First-principles data

Crystal; Space group; System; measured; Method; Remark; Result
Li3 Mn3 O8; C2/c, no. 15; neutral O vacancy (VO); -; r2SCAN meta-GGA; -; total magnetic moment change ΔM upon vacancy formation 2 μB
ScNi2; Fd-3m; (210) surface, no spin; -; r2SCAN meta-GGA; -; work function 3.83 eV
Pb1 S2 Sn1; Cm, no. 8; -; Pb1 S2 Sn1 (Pnma): optical gap 1.05 eV; HSE06 hybrid DFT; -; calculated band gap 1.25 eV
ordered Sn0.2Ge0.4Si0.4; C2/m, no. 12; -; -; r²SCAN+rVV10; -; "rigidity modulus 49 GPa; tensile modulus 119 GPa"
ordered Ge0.25Si0.75; I-42d, no. 122; -; -; HSE06+D3; -; formation energy per atom 0.01 eV/atom
TiVO4; C2/m; -; -; r2SCAN meta-GGA; -; volume 11.7 A^3/atom
Hg1 Mn1 Te2; P-4m2, no. 115; -; -; r²SCAN+rVV10; -; "rigidity modulus 12 GPa; tensile modulus 34 GPa"
I6 Pb1 Ti1; C2/c, no. 15; -; -; r²SCAN+rVV10; -; "density 5.43 g/cm3; decomposition energy (negative if stable) 48 meV/atom; E_coh 2.85 eV/atom"
Na1 O3 Pa1; R-3, no. 148; -; -; HSE06 hybrid DFT; -; calculated lowest direct bandgap 5.42 eV
Nb1 O8 V1 Y2; I-4, no. 82; -; -; r2SCAN meta-GGA; -; "rigidity modulus 43 GPa; tensile modulus 117 GPa"
Al7 Co8; I4/mmm, no. 139; -; -; r2SCAN meta-GGA; the magnetic order is undecided; magnetic moment per atom 0.00 μ_B/atom
Pt8Pb; I4/mmm; -; -; r2SCAN meta-GGA; -; incompressibility 235 GPa
KLiO; Cmce; (100) surface; -; r2SCAN meta-GGA; -; "ionisation energy I at the semilocal level 1.76 eV; depth of the conduction band minimum below the vacuum level in semilocal DFT -1.36 eV"
Hf1 Mo7(001) slab; C2/m, no. 12; -; -; r2SCAN meta-GGA; -; surface energy σ 3.00 J/m^2
Co7Ge2; C2/m; (001) surface, slab: large; -; r2SCAN meta-GGA; -; ΔE_F* (r2SCAN) -0.01 eV
Cu3 P1 Te4(213) slab; I-42m, no. 121; -; -; r²SCAN+rVV10; -; surface energy σ 0.49 J/m^2